Relaxed structures from a DFT study of Ir on Al's site in Al8SbAs7 (F-43m)

They can include metastable forms and reference structures, such as a clean host or a free molecule. Learned potentials proposed many of the starting structures, and made any amorphous part.

A periodic cell (Al31As28IrSb4), relaxed in r2SCAN with forces of up to 0.16 eV/Å left:
64
Lattice="0 11.485 0 -11.485 0 0 0 0 11.485" pbc="T T T"
As -5.775 0.005 0.002
As -2.884 2.861 0.011
As -8.626 8.602 0.011
As -2.838 8.651 0.005
Sb -11.382 0.104 0.105
Al -4.331 1.418 1.436
Ir -9.837 1.625 1.445
Al -1.395 4.248 1.43
Al -10.069 7.157 1.437
Al -7.241 10.086 1.437
Al -7.245 4.246 1.452
Al -4.235 7.25 1.479
Al -1.458 10.026 1.524
As -8.789 0.017 2.893
As -11.447 2.704 2.871
As -5.77 2.861 2.857
As -8.622 5.723 2.858
As -2.87 5.707 2.859
As -5.775 8.616 2.862
As -0.011 8.588 2.887
As -2.894 11.478 2.884
Al -7.288 1.494 4.232
Al -9.986 4.202 4.229
Al -1.518 7.212 4.249
Al -4.269 9.971 4.249
Al -1.455 1.389 4.347
Al -4.333 4.293 4.298
Al -7.188 7.153 4.301
Al -10.1 10.015 4.361
As -2.879 2.875 5.727
As -5.745 5.738 5.734
Sb -0.003 5.73 5.729
As -8.607 8.601 5.735
Sb -5.755 11.481 5.731
As -8.618 2.869 5.765
As -2.885 8.601 5.753
As -0.029 11.457 5.785
Al -10.067 1.421 7.172
Al -4.239 1.5 7.227
Al -7.171 4.314 7.171
Al -1.508 4.251 7.226
Al -9.987 7.247 7.228
Al -4.321 7.166 7.179
Al -7.235 9.981 7.231
Al -1.455 10.034 7.204
As -8.607 0.005 8.596
As -5.722 2.881 8.587
As 0.001 2.881 8.594
As -8.603 5.768 8.583
As -2.868 5.753 8.617
As -5.732 8.62 8.62
As -0.007 8.622 8.644
As -2.865 11.482 8.646
Al -7.153 1.438 10
Al -1.464 1.522 10.012
Al -4.245 4.25 9.989
Al -10.055 4.348 9.988
Al -7.236 7.242 9.99
Al -9.964 10.02 10.011
Al -1.434 7.168 10.075
Al -4.322 10.057 10.078
As -8.574 2.935 11.329
As -11.482 5.72 11.482
Sb -5.729 5.756 11.474

A periodic cell (Al31As28IrSb4, atomic moments summing to 1.2 μB), relaxed in r2SCAN with forces of up to 0.14 eV/Å left:
64
Lattice="0 11.485 0 -11.485 0 0 0 0 11.485" pbc="T T T"
As -2.893 2.882 0.002
As -8.604 8.594 0.002
Sb -11.414 0.072 0.074
Al -4.323 1.425 1.427
Al -1.46 4.327 1.42
Al -10.062 7.163 1.427
Al -7.159 10.026 1.42
Al -7.256 4.231 1.47
Al -4.245 7.241 1.481
Al -1.479 10.007 1.517
Ir -9.957 1.529 1.575
As -0.058 2.85 2.843
As -8.636 11.428 2.844
As -2.886 0.003 2.874
As -5.75 2.867 2.858
As -8.619 5.736 2.858
As -2.887 5.744 2.874
As -11.483 8.6 2.874
As -5.742 8.599 2.874
Al -7.255 1.485 4.223
Al -10.001 4.231 4.223
Al -1.458 1.427 4.318
Al -4.329 4.305 4.305
Al -7.181 7.157 4.305
Al -1.505 7.234 4.251
Al -10.059 10.028 4.318
Al -4.253 9.981 4.251
As -8.624 2.861 5.728
As -2.887 2.877 5.74
As -5.749 5.737 5.741
Sb -0.006 5.741 5.739
As -8.608 8.599 5.74
Sb -5.745 11.48 5.74
As -0.004 11.482 5.729
As -2.869 8.617 5.757
Al -10.062 1.425 7.161
Al -4.25 1.502 7.242
Al -7.185 4.301 7.161
Al -1.503 4.252 7.231
Al -9.984 7.236 7.243
Al -4.315 7.171 7.171
Al -7.235 9.982 7.231
Al -1.425 10.061 7.175
As -8.607 0.01 8.597
As -2.849 0.003 8.632
As -11.477 2.88 8.597
As -5.756 2.871 8.605
As -8.615 5.731 8.605
As -2.871 5.756 8.613
As -11.483 8.637 8.632
As -5.73 8.615 8.613
Al -7.179 1.431 10.049
Al -1.473 1.536 10.013
Al -10.055 4.308 10.049
Al -4.262 4.253 9.976
Al -7.233 7.225 9.976
Al -9.95 10.013 10.012
Al -1.429 7.18 10.055
Al -4.306 10.057 10.055
As -8.651 2.836 11.468
Sb -5.744 5.742 11.478
As -0.007 5.74 11.478
As -2.851 8.635 11.479
As -5.746 11.479 11.478

A periodic cell (Al31As28IrSb4, charge +2), relaxed in r2SCAN with forces of up to 0.10 eV/Å left:
64
Lattice="0 11.485 0 -11.485 0 0 0 0 11.485" pbc="T T T"
Sb -11.433 0.066 0.027
As -8.677 2.822 0.046
Al -4.326 1.433 1.425
Al -1.47 4.342 1.373
Al -10.065 7.174 1.423
Al -7.155 10.03 1.373
Ir -10 1.499 1.543
Al -7.249 4.251 1.529
Al -4.261 7.237 1.463
Al -1.508 9.99 1.527
As -8.62 0.031 2.848
As -11.468 2.88 2.849
As -2.886 0.016 2.857
As -5.726 2.886 2.863
As -2.878 5.745 2.866
As -8.613 5.775 2.862
As -11.481 8.613 2.858
As -5.754 8.619 2.865
Al -1.508 7.249 4.236
Al -4.25 9.99 4.236
Al -1.468 1.403 4.323
Al -7.224 1.56 4.251
Al -9.937 4.274 4.251
Al -4.318 4.327 4.31
Al -7.172 7.179 4.311
Al -10.097 10.033 4.325
As -0.011 0.006 5.733
As -2.88 2.882 5.726
As -5.749 5.748 5.74
Sb -0.019 5.746 5.726
As -8.618 8.618 5.724
As -2.88 8.618 5.739
Sb -5.752 11.478 5.729
As -8.616 2.881 5.759
Al -10.066 1.431 7.153
Al -4.264 1.513 7.235
Al -7.177 4.324 7.178
Al -1.514 4.262 7.225
Al -9.986 7.234 7.234
Al -4.321 7.179 7.164
Al -7.238 9.983 7.225
Al -1.442 10.056 7.155
As -8.618 0.015 8.582
As -5.772 2.875 8.619
As 0.001 2.879 8.582
As -8.626 5.726 8.62
As -2.884 5.757 8.606
As -5.742 8.616 8.606
As -0.021 8.631 8.615
As -2.866 11.477 8.614
Al -7.175 1.385 10.034
Al -1.518 1.564 9.956
Al -10.115 4.323 10.035
Al -4.267 4.258 9.973
Al -7.242 7.232 9.973
Al -1.448 7.181 10.043
Al -9.935 9.981 9.956
Al -4.317 10.051 10.041
As -5.738 0.001 11.474
As -2.896 2.875 11.483
Sb -5.771 5.728 11.47
As -0.013 5.76 11.475
As -8.623 8.605 11.483
As -2.862 8.638 11.469

A periodic cell (Al31As28IrSb4, charge -2), relaxed in r2SCAN with forces of up to 0.22 eV/Å left:
64
Lattice="0 11.485 0 -11.485 0 0 0 0 11.485" pbc="T T T"
As -2.852 2.863 0.016
As -8.622 8.634 0.017
Sb -11.264 0.222 0.172
Sb -5.929 5.556 0.248
Al -4.312 1.434 1.445
Al -1.354 4.248 1.446
Al -10.052 7.175 1.444
Al -4.284 7.202 1.429
Al -7.238 10.133 1.447
Al -1.408 10.077 1.417
Ir -9.59 1.895 1.516
Al -7.776 3.708 1.765
As -2.849 0 2.854
As -8.667 0.139 2.928
As -11.348 2.818 2.926
As -5.736 2.832 2.91
As -8.653 5.749 2.908
As -2.832 5.739 2.852
As 0 8.637 2.854
As -5.747 8.653 2.853
Al -1.481 7.25 4.24
Al -4.235 10.002 4.24
Al -1.395 1.432 4.287
Al -7.21 1.484 4.322
Al -9.998 4.272 4.319
Al -4.309 4.316 4.272
Al -7.17 7.176 4.272
Al -10.052 10.091 4.287
As -2.854 2.888 5.686
As -5.729 5.756 5.721
As -8.597 8.631 5.686
As -8.588 2.896 5.797
Sb -0.025 5.785 5.801
As -2.872 8.612 5.75
Sb -5.699 11.457 5.804
As -0.008 11.478 5.756
Al -10.051 1.434 7.172
Al -4.177 1.518 7.229
Al -7.151 4.335 7.193
Al -1.554 4.265 7.239
Al -4.313 7.173 7.189
Al -9.968 7.308 7.229
Al -7.222 9.93 7.241
Al -1.434 10.052 7.19
As -2.838 -0.001 8.647
As -5.674 2.895 8.576
As -0.049 2.869 8.564
As -8.591 5.812 8.576
As -0.002 8.647 8.646
As -8.617 11.436 8.565
As -2.918 5.742 8.665
As -5.744 8.566 8.666
Al -7.134 1.392 9.906
Al -10.094 4.352 9.906
Al -1.422 1.459 10.054
Al -4.326 4.292 10.107
Al -7.194 7.159 10.109
Al -1.439 7.175 10.06
Al -4.311 10.047 10.06
Al -10.027 10.064 10.054
As -8.509 2.978 11.055
As -5.754 0.02 11.463
As -11.466 5.731 11.463
As -2.853 8.633 11.478

A periodic cell (Al31As28IrSb4, charge -2, atomic moments summing to 1.1 μB), relaxed in r2SCAN with forces of up to 0.21 eV/Å left:
64
Lattice="0 11.485 0 -11.485 0 0 0 0 11.485" pbc="T T T"
As -2.878 2.863 0
Sb -5.772 5.714 0.049
As -8.624 8.608 -0.001
Sb -11.335 0.149 0.137
Al -4.323 1.418 1.429
Al -10.068 7.164 1.429
Ir -9.764 1.692 1.522
Al -7.344 4.144 1.483
Al -1.412 4.256 1.468
Al -4.247 7.238 1.478
Al -7.23 10.069 1.47
Al -1.433 10.052 1.459
As -11.479 2.786 2.865
As -5.764 2.845 2.867
As -8.641 5.725 2.868
As -2.879 5.732 2.868
As -5.75 8.607 2.869
As -0.01 8.61 2.87
As -8.697 11.47 2.885
As -2.874 11.478 2.868
Al -7.295 1.457 4.215
Al -10.03 4.194 4.214
Al -1.501 7.225 4.247
Al -4.259 9.989 4.247
Al -1.436 1.444 4.304
Al -4.335 4.293 4.291
Al -7.191 7.152 4.292
Al -10.047 10.039 4.315
Sb -5.737 0.007 5.746
As -8.623 2.865 5.742
As -2.887 2.878 5.727
Sb -11.483 5.748 5.746
As -5.752 5.733 5.734
As -8.606 8.596 5.733
As -0.019 11.468 5.743
As -2.878 8.609 5.752
Al -10.066 1.421 7.165
Al -4.232 1.503 7.236
Al -7.188 4.297 7.168
Al -1.512 4.254 7.223
Al -4.321 7.167 7.177
Al -9.985 7.253 7.235
Al -7.231 9.978 7.223
Al -1.439 10.05 7.191
As -2.861 -0.001 8.638
As -5.727 2.875 8.589
As -0.02 2.87 8.592
As -2.881 5.749 8.624
As -8.609 5.762 8.586
As -5.738 8.607 8.626
As -0.005 8.626 8.634
As -8.618 11.467 8.593
Al -7.176 1.436 10.004
Al -1.441 1.467 10.044
Al -10.055 4.321 9.997
Al -4.27 4.252 10.01
Al -7.234 7.216 10.01
Al -10.021 10.042 10.042
Al -1.433 7.17 10.068
Al -4.32 10.057 10.069
As -8.575 2.926 11.292
As -0.008 5.716 11.481
As -2.854 8.635 11.482
As -5.776 11.481 11.483

A periodic cell (Al31As28IrSb4, charge -4), relaxed in r2SCAN with forces of up to 0.13 eV/Å left:
64
Lattice="0 11.485 0 -11.485 0 0 0 0 11.485" pbc="T T T"
As -0.016 5.713 -0.001
As -2.844 8.641 0.026
As -5.772 11.47 -0.001
Sb -5.911 5.574 0.161
Sb -11.15 0.336 0.324
Al -4.331 1.421 1.445
Al -10.065 7.154 1.444
Al -1.505 4.311 1.452
Al -4.297 7.19 1.456
Al -7.174 9.981 1.451
Al -1.373 10.112 1.452
Al -7.682 3.804 1.696
Ir -9.489 1.996 1.998
As -0.231 2.843 2.855
As -5.706 2.857 2.886
As -8.629 5.78 2.886
As -2.906 5.766 2.891
As -5.72 8.58 2.892
As -0.034 8.588 2.871
As -8.642 11.255 2.856
As -2.897 11.452 2.871
Al -7.665 1.696 3.834
Al -9.791 3.823 3.836
Al -1.494 1.43 4.312
Al -4.323 4.291 4.314
Al -7.194 7.163 4.314
Al -1.474 7.192 4.296
Al -10.056 9.991 4.312
Al -4.293 10.011 4.296
Sb -5.84 0.123 5.632
Sb -11.362 5.646 5.633
As -0.013 11.472 5.723
As -8.614 2.873 5.79
As -2.9 2.875 5.765
As -5.747 5.739 5.758
As -8.61 8.586 5.765
As -2.866 8.619 5.774
Al -10.057 1.428 7.161
Al -4.261 1.454 7.23
Al -7.193 4.293 7.189
Al -1.479 4.302 7.178
Al -10.031 7.225 7.23
Al -4.309 7.177 7.2
Al -7.183 10.007 7.178
Al -1.423 10.063 7.213
As -5.725 2.868 8.594
As -0.038 2.876 8.574
As -2.879 5.747 8.637
As -8.617 5.76 8.594
As -5.738 8.606 8.638
As -8.61 11.448 8.574
As -2.817 0.017 8.685
As -11.468 8.669 8.684
Al -7.186 1.425 9.99
Al -10.06 4.3 9.99
Al -4.324 4.279 10.036
Al -7.207 7.161 10.036
Al -1.366 1.486 10.126
Al -1.435 7.188 10.072
Al -10 10.119 10.126
Al -4.297 10.05 10.073
As -8.675 2.811 11.247
As -2.907 2.869 11.471
As -8.616 8.578 11.471

A periodic cell (Al31As28IrSb4, charge -3, atomic moments summing to 0.6 μB), relaxed in r2SCAN with forces of up to 0.11 eV/Å left:
64
Lattice="0 11.485 0 -11.485 0 0 0 0 11.485" pbc="T T T"
As -0.021 5.707 0.003
As -2.832 8.653 0.025
As -5.779 11.465 0.003
Sb -5.868 5.615 0.145
Sb -11.157 0.33 0.294
Al -4.327 1.407 1.442
Al -1.479 4.267 1.441
Al -10.078 7.158 1.442
Al -7.218 10.006 1.44
Al -4.275 7.211 1.46
Al -1.368 10.118 1.458
Al -7.586 3.899 1.661
Ir -9.484 2.002 1.932
As -0.185 2.796 2.901
As -5.701 2.856 2.876
As -2.892 5.739 2.882
As -8.63 5.785 2.876
As -5.746 8.594 2.883
As -0.038 8.588 2.876
As -8.69 11.3 2.9
As -2.898 11.447 2.876
Al -7.641 1.714 3.868
Al -9.773 3.846 3.87
Al -4.323 4.293 4.315
Al -7.193 7.162 4.315
Al -1.48 7.182 4.29
Al -10.086 9.973 4.349
Al -4.304 10.006 4.291
Al -1.513 1.399 4.35
Sb -5.848 0.123 5.622
Sb -11.364 5.638 5.623
As -8.616 2.869 5.808
As -2.904 2.875 5.769
As -5.749 5.736 5.756
As -8.611 8.582 5.769
As -2.878 8.608 5.762
As -0.028 11.457 5.754
Al -10.065 1.42 7.173
Al -4.272 1.451 7.225
Al -7.188 4.298 7.192
Al -1.474 4.299 7.18
Al -10.034 7.214 7.225
Al -4.313 7.173 7.197
Al -7.186 10.012 7.18
Al -1.446 10.04 7.22
As -5.726 2.869 8.596
As -0.035 2.873 8.581
As -2.879 5.743 8.632
As -8.617 5.76 8.596
As -5.743 8.606 8.632
As -8.613 11.45 8.581
As -2.835 0.007 8.678
As -11.478 8.651 8.678
Al -7.171 1.414 9.985
Al -10.072 4.315 9.985
Al -4.31 4.273 10.032
Al -7.212 7.175 10.033
Al -1.382 1.477 10.105
Al -1.443 7.18 10.072
Al -4.306 10.043 10.072
Al -10.009 10.104 10.105
As -8.608 2.877 11.237
As -2.906 2.852 11.472
As -8.634 8.579 11.471

A periodic cell (Al31As28IrSb4, charge -1, atomic moments summing to 0.6 μB), relaxed in r2SCAN with forces of up to 0.17 eV/Å left:
64
Lattice="0 11.485 0 -11.485 0 0 0 0 11.485" pbc="T T T"
As -2.894 2.875 0.012
As -0.012 5.728 0.002
As -8.618 8.598 0.009
As -2.848 8.65 0.005
As -5.775 11.484 0.004
Sb -11.385 0.1 0.117
Al -4.335 1.421 1.435
Al -7.265 4.235 1.448
Al -10.074 7.162 1.435
Ir -9.846 1.605 1.468
Al -1.426 4.279 1.457
Al -4.242 7.249 1.485
Al -1.464 10.03 1.52
Al -7.216 10.059 1.459
As -0.018 2.757 2.824
As -8.74 11.44 2.85
As -2.896 0.001 2.888
As -5.78 2.859 2.862
As -8.635 5.721 2.863
As -2.893 5.729 2.871
As -5.758 8.6 2.872
As -0.015 8.594 2.89
Al -7.305 1.456 4.209
Al -10.035 4.194 4.208
Al -1.447 1.436 4.317
Al -4.344 4.295 4.302
Al -7.195 7.151 4.303
Al -1.523 7.22 4.257
Al -10.068 10.026 4.336
Al -4.269 9.977 4.254
Sb -5.757 0.003 5.736
As -8.634 2.861 5.737
As -2.89 2.879 5.735
As -5.756 5.736 5.741
Sb -0.008 5.735 5.736
As -8.611 8.598 5.744
As -2.882 8.614 5.764
As -0.024 11.472 5.753
Al -10.072 1.423 7.171
Al -4.244 1.504 7.232
Al -7.192 4.301 7.163
Al -1.512 4.252 7.232
Al -9.993 7.248 7.232
Al -4.325 7.17 7.181
Al -7.242 9.986 7.235
Al -1.442 10.056 7.198
As -8.613 0.006 8.606
As -2.863 0.008 8.646
As -5.738 2.875 8.588
As -0.005 2.882 8.604
As -8.616 5.761 8.584
As -2.876 5.757 8.622
As -5.737 8.621 8.623
As -0.005 8.631 8.641
Al -7.173 1.451 10.03
Al -1.46 1.516 10.038
Al -4.26 4.247 9.986
Al -10.051 4.338 10.018
Al -7.242 7.233 9.987
Al -9.979 10.027 10.033
Al -1.436 7.178 10.073
Al -4.321 10.064 10.075
As -8.597 2.921 11.35
Sb -5.737 5.753 11.48

A periodic cell (Al31As28IrSb4, charge -1, atomic moments summing to 1.8 μB), relaxed in r2SCAN with forces of up to 0.23 eV/Å left:
64
Lattice="0 11.485 0 -11.485 0 0 0 0 11.485" pbc="T T T"
Sb -5.743 5.743 0.007
Sb -11.423 0.064 0.065
Al -4.323 1.424 1.425
Al -1.444 4.301 1.435
Al -10.062 7.163 1.425
Al -7.185 10.041 1.435
Al -7.267 4.22 1.473
Al -4.245 7.24 1.484
Al -1.472 10.014 1.47
Ir -9.938 1.548 1.58
As -2.876 0 2.86
As -5.748 2.866 2.863
As -0.028 2.882 2.883
As -8.62 5.738 2.863
As -2.88 5.741 2.871
As -5.744 8.606 2.871
As -0.002 8.611 2.86
As -8.604 11.458 2.882
Al -7.251 1.48 4.233
Al -10.007 4.236 4.233
Al -1.494 7.235 4.245
Al -4.252 9.992 4.244
Al -1.443 1.438 4.299
Al -4.324 4.303 4.302
Al -7.183 7.162 4.302
Al -10.047 10.043 4.298
Sb -5.73 0.001 5.748
As -8.621 2.865 5.736
As -2.882 2.875 5.735
As -5.75 5.736 5.74
Sb -0.002 5.755 5.748
As -8.611 8.604 5.736
As -2.872 8.615 5.744
As -0.006 11.479 5.725
Al -10.062 1.424 7.164
Al -4.245 1.502 7.244
Al -7.187 4.299 7.167
Al -1.498 4.252 7.227
Al -9.984 7.24 7.244
Al -4.315 7.172 7.169
Al -7.234 9.989 7.226
Al -1.431 10.055 7.171
As -5.753 2.871 8.61
As -0.004 2.869 8.601
As -8.615 5.732 8.61
As -2.878 5.747 8.611
As -5.74 8.609 8.611
As -0.005 8.626 8.62
As -8.617 11.482 8.602
As -2.86 11.481 8.62
Al -1.468 1.483 10.015
Al -4.262 4.248 9.991
Al -7.238 7.224 9.991
Al -1.434 7.174 10.049
Al -10.004 10.018 10.015
Al -4.312 10.052 10.049
Al -7.195 1.436 10.051
Al -10.05 4.291 10.051
As -8.629 2.857 11.473
As -2.88 2.867 11.481
As -0.01 5.732 11.475
As -8.619 8.606 11.48
As -2.865 8.621 11.47
As -5.755 11.476 11.475

A periodic cell (Al31As28IrSb4), relaxed in r2SCAN:
64
Lattice="0 11.485 0 -11.485 0 0 0 0 11.485" pbc="T T T"
Sb -5.756 5.731 0.02
Al -4.298 1.441 1.42
Al -1.439 4.316 1.434
Al -10.042 7.186 1.419
Al -7.168 10.044 1.432
Al -9.992 1.491 1.494
Al -7.243 4.242 1.511
Al -4.252 7.232 1.49
Al -1.483 10 1.476
As -2.85 0.032 2.838
As -11.454 8.632 2.84
As -8.602 -0.001 2.865
As -11.484 2.882 2.866
As -5.732 2.885 2.891
As -8.599 5.753 2.892
As -2.866 5.752 2.876
As -5.732 8.618 2.875
Al -1.46 7.26 4.213
Al -4.226 10.03 4.207
Al -1.423 1.44 4.3
Al -7.231 1.493 4.255
Al -9.992 4.255 4.257
Al -10.044 10.06 4.3
Al -4.292 4.346 4.351
Al -7.136 7.192 4.351
As -11.457 0.027 5.722
As -8.602 2.883 5.744
As -2.874 2.86 5.735
Sb -0.009 5.751 5.736
As -8.623 8.61 5.734
As -2.808 8.686 5.675
Sb -5.736 11.476 5.735
As -5.699 5.783 5.899
Ir -4.204 7.271 7.094
Al -1.401 10.085 7.144
Al -10.04 1.443 7.158
Al -4.256 1.486 7.236
Al -7.182 4.3 7.215
Al -1.539 4.282 7.216
Al -9.997 7.228 7.237
Al -7.201 9.946 7.215
As -5.764 2.837 8.626
As -0.019 2.884 8.604
As -8.645 5.72 8.625
As -3.028 5.765 8.584
As -5.71 8.46 8.577
As -0.014 8.618 8.597
As -8.6 11.463 8.603
As -2.865 11.473 8.598
Al -1.499 1.488 9.984
Al -4.292 4.22 10.009
Al -7.257 7.194 10.002
Al -1.472 7.187 10.015
Al -9.996 9.982 9.983
Al -4.294 10.014 10.015
Al -7.186 1.406 10.061
Al -10.077 4.299 10.062
Sb -11.477 0.005 11.473
As -8.618 2.866 11.483
As -2.864 2.874 11.483
As -0.022 5.747 11.471
As -8.606 8.618 11.479
As -2.871 8.613 11.481
As -5.736 11.463 11.47

A periodic cell (Al31As28IrSb4, atomic moments summing to 1.3 μB), relaxed in r2SCAN:
64
Lattice="0 11.485 0 -11.485 0 0 0 0 11.485" pbc="T T T"
Sb -5.748 5.736 0.013
As -2.856 8.628 0.017
Al -4.299 1.433 1.426
Al -1.427 4.316 1.424
Al -10.05 7.185 1.426
Al -7.169 10.056 1.424
Al -9.989 1.495 1.489
Al -7.246 4.238 1.49
Al -4.247 7.236 1.489
Al -1.475 10.008 1.501
As -2.861 0.013 2.868
As -5.743 2.865 2.862
As -0.006 2.873 2.864
As -8.619 5.741 2.863
As -2.867 5.74 2.86
As -11.471 8.622 2.869
As -5.743 8.617 2.86
As -8.611 11.479 2.865
Al -7.236 1.487 4.246
Al -9.997 4.247 4.246
Al -1.499 7.244 4.236
Al -4.24 9.985 4.236
Al -1.428 1.435 4.311
Al -4.314 4.318 4.295
Al -7.165 7.17 4.295
Al -10.048 10.056 4.311
As -11.483 0.001 5.738
As -8.613 2.87 5.738
As -2.882 2.875 5.726
Sb -0.001 5.751 5.734
As -8.608 8.601 5.726
Sb -5.732 11.482 5.734
As -5.728 5.755 5.753
As -2.889 8.595 5.768
Al -10.052 1.432 7.156
Al -4.249 1.494 7.233
Al -7.169 4.315 7.16
Al -1.533 4.285 7.209
Al -9.99 7.235 7.233
Ir -4.308 7.176 7.176
Al -7.198 9.951 7.209
Al -1.435 10.049 7.166
As -2.861 0.003 8.607
As -5.749 2.872 8.603
As -0.01 2.894 8.601
As -8.612 5.734 8.602
As -2.928 5.807 8.636
As -11.482 8.622 8.607
As -5.676 8.556 8.636
As -8.59 11.473 8.601
Al -7.168 1.43 10.044
Al -1.488 1.5 9.983
Al -4.271 4.245 9.998
Al -10.054 4.316 10.045
Al -7.239 7.213 9.997
Al -9.985 9.996 9.983
Al -1.429 7.209 10.061
Al -4.274 10.056 10.062
Sb -11.477 0.008 11.476
As -5.737 0.002 11.476
As -8.617 2.867 11.464
As -2.862 2.876 11.48
As -11.482 5.748 11.476
As -8.607 8.621 11.48

A periodic cell (Al31As28IrSb4, charge +2), relaxed in r2SCAN:
64
Lattice="0 11.485 0 -11.485 0 0 0 0 11.485" pbc="T T T"
Sb -0.001 0.009 0.003
As -2.874 8.626 0
Al -4.304 1.435 1.431
Al -1.43 4.31 1.418
Al -10.065 7.197 1.433
Al -7.191 10.07 1.42
Al -9.992 1.509 1.488
Al -7.244 4.256 1.48
Al -4.255 7.244 1.481
Al -1.495 10.005 1.493
As -2.879 5.74 2.841
As -5.759 8.621 2.841
As -8.626 0.003 2.866
As -5.749 2.89 2.869
As -0.014 2.875 2.866
As -8.608 5.752 2.87
As -0.023 8.624 2.878
As -2.875 11.479 2.878
Al -7.247 1.506 4.233
Al -9.993 4.252 4.231
Al -1.501 7.187 4.228
Al -4.309 9.998 4.227
Al -1.434 1.424 4.298
Al -4.266 4.31 4.29
Al -7.19 7.236 4.291
Al -10.076 10.066 4.298
Sb -5.747 0.017 5.736
As -8.61 2.89 5.737
As -2.882 2.856 5.722
Sb -11.48 5.748 5.737
As -8.644 8.619 5.723
As -0.024 11.475 5.735
As -5.698 5.802 5.772
As -2.947 8.55 5.812
Al -10.064 1.436 7.151
Al -4.257 1.502 7.231
Al -1.483 4.224 7.169
Al -7.19 4.312 7.205
Al -9.999 7.243 7.231
Ir -4.321 7.179 7.211
Al -7.273 10.016 7.17
Al -1.431 10.07 7.226
As -8.615 0.012 8.614
As -2.874 0.019 8.61
As -5.757 2.868 8.6
As -0.004 2.883 8.616
As -8.633 5.745 8.602
As -2.9 5.787 8.563
As -11.481 8.626 8.61
As -5.713 8.6 8.566
Al -1.491 1.503 9.993
Al -4.296 4.234 9.991
Al -7.265 7.203 9.994
Al -9.994 10.009 9.99
Al -7.183 1.443 10.052
Al -10.058 4.317 10.053
Al -1.416 7.239 10.065
Al -4.261 10.084 10.065
As -5.754 0.004 11.473
As -8.619 2.881 11.472
As -2.872 2.885 11.473
As -0.011 5.748 11.473
Sb -5.744 5.753 11.48
As -8.616 8.628 11.473

A periodic cell (Al31As28IrSb4, charge -2, atomic moments summing to 1.3 μB), relaxed in r2SCAN:
64
Lattice="0 11.485 0 -11.485 0 0 0 0 11.485" pbc="T T T"
As -5.74 0.002 0
As -2.865 2.867 0.006
As -11.479 5.745 0.001
As -8.616 8.619 0.004
Al -4.301 1.441 1.425
Al -1.437 4.315 1.432
Al -10.042 7.184 1.426
Al -7.17 10.046 1.433
Al -9.993 1.492 1.49
Al -7.232 4.251 1.498
Al -4.254 7.229 1.484
Al -1.497 9.988 1.488
As -2.867 0.025 2.85
As -5.733 2.874 2.872
As -0.004 2.873 2.869
As -2.873 5.74 2.875
As -8.61 5.75 2.873
As -11.461 8.617 2.85
As -5.743 8.611 2.874
As -8.611 11.481 2.869
Al -1.489 7.265 4.238
Al -4.22 9.998 4.237
Al -1.435 1.433 4.314
Al -7.23 1.492 4.253
Al -9.994 4.254 4.254
Al -10.05 10.048 4.313
Al -4.342 4.348 4.352
Al -7.136 7.142 4.351
As -11.467 0.015 5.737
As -8.609 2.876 5.74
As -2.871 2.876 5.736
Sb -0.016 5.739 5.74
As -8.608 8.612 5.737
As -2.822 8.665 5.677
Sb -5.745 11.471 5.74
As -5.694 5.79 5.825
Al -7.146 4.337 7.148
Ir -4.211 7.268 7.113
Al -1.44 10.045 7.132
Al -10.043 1.44 7.159
Al -4.255 1.489 7.231
Al -9.996 7.228 7.231
Al -1.532 4.277 7.269
Al -7.205 9.952 7.269
As -8.614 0.004 8.607
As -11.479 2.87 8.607
As -5.75 2.871 8.614
As -8.612 5.735 8.613
As -2.952 5.767 8.588
As -5.712 8.533 8.585
As -0.02 8.607 8.605
As -2.876 11.466 8.606
Al -7.172 1.426 10.048
Al -1.501 1.486 9.98
Al -10.056 4.312 10.047
Al -4.228 4.254 9.979
Al -1.473 7.133 10.02
Al -7.227 7.257 9.976
Al -9.999 9.982 9.98
Al -4.35 10.012 10.019
Sb 0 -0.001 11.478
As -8.613 2.871 11.479
Sb -5.75 5.734 11.476
As -2.872 8.612 11.471

A periodic cell (Al31As28IrSb4, charge -4), relaxed in r2SCAN:
64
Lattice="0 11.485 0 -11.485 0 0 0 0 11.485" pbc="T T T"
Al -4.281 1.458 1.432
Al -1.429 4.315 1.422
Al -10.026 7.204 1.431
Al -7.169 10.055 1.422
Al -9.986 1.498 1.48
Al -7.213 4.272 1.476
Al -4.249 7.235 1.479
Al -1.513 9.971 1.494
As -8.608 0.004 2.863
As -2.869 0.026 2.851
As -11.48 2.876 2.864
As -5.721 2.898 2.862
As -2.863 5.74 2.864
As -8.586 5.763 2.863
As -11.458 8.615 2.852
As -5.744 8.621 2.865
Al -7.218 1.505 4.239
Al -9.979 4.265 4.239
Al -1.529 7.308 4.25
Al -4.176 9.956 4.249
Al -1.434 1.429 4.31
Al -10.055 10.051 4.31
Al -4.345 4.375 4.367
Al -7.108 7.139 4.367
As -8.601 2.882 5.726
As -2.854 2.888 5.727
Sb -0.018 5.75 5.721
As -8.597 8.629 5.726
As -2.917 8.567 5.744
Sb -5.735 11.465 5.721
As -5.645 5.839 5.84
As -0.008 11.476 5.751
Al -10.044 1.44 7.137
Al -7.115 4.369 7.112
Al -1.515 9.969 7.119
Al -4.248 1.499 7.217
Al -9.985 7.236 7.218
Ir -4.231 7.253 7.246
Al -1.499 4.263 7.284
Al -7.222 9.984 7.284
As -8.619 0.04 8.603
As -11.444 2.865 8.602
As -5.737 2.894 8.595
As -8.589 5.747 8.595
As -2.88 5.75 8.571
As -5.733 8.604 8.571
As -0.018 8.606 8.595
As -2.878 11.466 8.595
Al -4.18 4.273 9.935
Al -7.21 7.304 9.934
Al -7.162 1.452 10.036
Al -1.499 1.492 9.957
Al -10.032 4.322 10.036
Al -1.476 7.126 9.994
Al -9.992 9.985 9.957
Al -4.358 10.008 9.994
Sb -5.732 5.752 11.425
As -2.872 8.612 11.449
As -5.727 0.028 11.484
As -8.598 2.886 11.472
As -2.853 2.87 11.477
As -11.456 5.757 11.484
As -8.613 8.631 11.477
Sb -0.005 11.478 11.473
